DFT results

When MgHg2S3 in Cmc21, No. 36 is calculated with N12, the electron effective mass is 0.15 electron masses. When In substituting for Si (In_Si) (next to 1 Mo, 5 Pt and 2 Si) in MoPt2Si3 in Pmc21, No. 26 (1 out of 12) is calculated with HSE06, the substitution energy is 1.2 eV. We ran PBEsol on the (100) surface of Cd5S3Se2 in Imm2 (8.4 Å film) and found that its calculated band gap is 1.5 eV. When HfTiZr6Pd4 in I4mm, No. 107 is calculated with r2SCAN, the volume is 19 Å³ per atom. We ran r2SCAN on FeNiGe in P63/mmc (remark: not the ground state) and found that its volume is 12 Å³ per atom. When MoWRh6Al4 in I4/mmm, No. 139 is calculated with PBEsol, the formation energy is -0.8 eV per atom. When a neutral Ta vacancy in Hf2TaSe4Te2 in P3m1 (36-atom cell) is calculated with r2SCAN+D3(BJ), the density of states within about 0.4 eV of the Fermi level is 0.243 states/eV per atom. When MnZrS3 in P21/m, No. 11 is calculated with HSE06, the largest spin moment on one atom is 4.403 μB. We ran SevenNet-0 (machine-learned potential) on Sn4SO7 in R3, No. 146 and found that its transverse speed of sound in a polycrystal is 1.820 km/s and its elastic Debye temperature is 265.3 K. We ran PBEsol on a (110)-oriented Sr2MgSn surface in Fm-3m, No. 225 (thickness t = 11.3 Å) and found that its work function is 2.9 eV. We ran BLYP on Sn substituting for Co (Sn_Co) in PtCoO2 in R-3m, No. 166 (1 out of 7) (remark: doubtful: it includes the strain energy of another functional's geometry) and found that its substitution energy is 1.4 eV. When Sb substituting for P (Sb_P) (next to 3 Nb and 3 Ta) in Ta2Nb4As3P3 in C2, No. 5 (1 out of 9) is calculated with r2SCAN, the substitution energy is 2.5 eV. When a (110)-oriented Ru2CoCuAl2 surface in P4/mmm, No. 123 (thickness t = 8.2 Å) is calculated with r2SCAN, the density of states within about 0.2 eV of the Fermi level is 0.927 states/eV per atom. When Pb substituting for Mg in CaMg2Ir in Cmcm (1 in 16) is calculated with r2SCAN+SOC (remark: doubtful: it includes the strain energy of another functional's geometry), the substitution energy is -0.1 eV. When neutral S on the Ga site (S_Ga) (site 3 of 3) in In5Ga3Se5S3 in P3m1, No. 156 (periodic cell with 48 atoms) is calculated with r2SCAN+D3(BJ), the mean outward shift of the defect site's first shell of neighbours is 0.227 Å and the largest shift of a host atom is 0.502 Å. When Mg substituting for In (Mg_In) in SrAu2In in R-3m, No. 166 (1 out of 8) is calculated with r2SCAN, the density of states within about 0.4 eV of the Fermi level is 0.448 states/eV per atom. When W substituting for Ti (W_Ti) in Ti3Cu in Pm-3m, No. 221 (1 out of 24) is calculated with AM05, the density of states within about 0.4 eV of the Fermi level is 1.423 states/eV per atom. We ran PBEsol on Cd substituting for Au (Cd_Au) (site 1 of 2) in La2Au3Ag in Fmmm, No. 69 (1 out of 18) and found that its density of states within about 0.4 eV of the Fermi level is 0.727 states/eV per atom. We ran PBEsol on Zr3NbTa2Au4 in Amm2, No. 38 and found that its density of states within about 0.4 eV of the Fermi level is 0.816 states/eV per atom, its shear modulus (Hill average) is 53.25 GPa, its Young's modulus (Hill average) is 144.3 GPa, its highest zone-centre vibration of the computed cell is 208.4 cm⁻¹, its energy of mixing from Nb2TaAu2 and Zr2TaAu2 in the I4/mmm structure is -1.402 meV/atom and its Poisson's ratio (Hill average) is 0.355. When orthorhombic perovskite ScVO3 is calculated with LC-ωPBE, the calculated gap between filled and empty levels is 8.394 eV and the largest spin moment on one atom is 1.619 μB. When the (100) surface of TaRuRhGa in I-4m2 (10.3 Å film) is calculated with AM05 (remark: doubtful: it includes the strain energy of another functional's geometry), the surface energy is 2.8 J/m². We ran HSE06 on Rh5CuAl6 in Immm and found that its density of states within about 0.4 eV of the Fermi level is 0.238 states/eV per atom. When a (110)-oriented Ag2ClBr surface in I-42d, No. 122 (thickness t = 4.2 Å) is calculated with HSEsol, the electron affinity is 3.5 eV. We ran PBEsol on a (010)-oriented Co4Pt3Ni surface in Immm, No. 71 (thickness t = 5.6 Å) and found that its work function is 5.2 eV.